tetragonal ZnGeAs₂(110) on top of tetragonal CuGaSe₂(110); r²SCAN+rVV10 with HSE06 band edges; valence band offset ΔEv (positive if lower in CuGaSe₂) 0.462 eV; conduction band offset ΔEc (positive if lower in CuGaSe₂) 0.119 eV
F-43m ZnSe(110) on P63/mmc AgAlO2(10-10); r²SCAN+rVV10 with HSE06 band edges; valence band offset ΔEv (positive if lower in AgAlO₂) 0.879 eV; conduction band offset ΔEc (positive if lower in AgAlO₂) 0.344 eV